[HSE06] La_Ti substitutional defect at the interface between TiSi(101) and Si(001), 1.69 x 10^14 cm^-2 (remark: another sort of site lies lower; an idealized interface; the same calculation in r2SCAN failed its lab check): impurity segregation energy (interface minus bulk TiSi) = -1.37 eV, ΔSBH for electrons (doped − undoped) = -0.13 eV